Computed values

According to r2SCAN, Sc substituting for Nb (4-fold site) in gamma-Nb4N3 [I4/mmm] (1 in 20) has an energy of substitution of -0.7 eV.

According to HSE06, copper replacing gallium in Ba3Ga2Al3 [P63/mmc] (1 in 8) has an energy of substitution of 1.0 eV.

According to PBEsol, calcium replacing strontium in SrZrPI [R3m] (1 in 7) has an energy of substitution of 0.0 eV.

At the HSE06 level, tin replacing bismuth (site 2 of 2) in Sr3BiO6 [R-3] (1 in 4) (remark: doubtful: it includes the strain energy of another functional's geometry) shows an energy of substitution of 0.2 eV.

At the PET-OMAD-S (machine-learned potential) level, barium replacing strontium (14-fold site) in Sr3Pd [Cmcm] (1 in 18) shows an energy of substitution of 0.1 eV.

At the PET-OMat-S+D3(BJ) (machine-learned potential) level, Zn substituting for Si in stishovite (SiO2) [P42/mnm] (1 in 8) shows an energy of substitution of 8.1 eV.

According to HSE06, Cl substituting for Se in Cd2HgS2Se [Imm2] (1 in 5) (remark: doubtful: it includes the strain energy of another functional's geometry) has an energy of substitution of 0.3 eV.

According to HSE06, Ni substituting for Cu (next to 4 Cr and 8 Pt) in CrPt4Cu3 [C2/m] (1 in 12) (remark: doubtful: it includes the strain energy of another functional's geometry) has an energy of substitution of -0.3 eV.